Computed values

Compound; System; Functional; Remark; Result
gaseous Ru(CO)3(NCMe); name: (acetonitrile)tricarbonylruthenium; ωB97M-V//ωB97X-D3(BJ); not checked against measurements; VDE of the anion after isomerisation 1.81 eV
gaseous OsO3F2; name: difluorotrioxoosmium; CCSD(T)//ωB97X-D3(BJ); "not checked against measurements; a large triples correction; spin-contaminated"; E(neutral) − E(anion) at the anion's equilibrium geometry 3.84 eV